Calculated properties

Task: estimate the r2SCAN meta-GGA result for Al4ZnRu3 (space group P4/mmm).
Answer: avg. Bader vol. (Ru) 23.4 Å³, avg. Bader vol. (Zn) 15.1 Å³ and avg. Bader vol. (Al) 5.7 Å³